Calculated properties

1. dissociation of adsorbed HCOOH into adsorbed CHOH and O on Mo(321) with 1.2 preadsorbed ethylbenzene molecules per nm², 1.67 nm² cell, PhEt: ethylbenzene: harmonic transition-state theory on rev-vdW-DF2 (remark: this method missed its lab check on clean surfaces' barriers; any barrier to entering the layer is left out) log₁₀ of the reaction probability per gas-surface collision at 300 °C, without blocking by the layer 0.0